DFT results

| formula | symmetry | functional | result |
|---|---|---|---|
| hexagonal Pd₂La₂SiAs | P-6m2 | hybrid DFT (HSE06) | theoretical band gap 0.0 eV |
| tetragonal Au₅AgCd₂ | I4/mmm | DFT-PBEsol | bulk modulus B_0 141 GPa |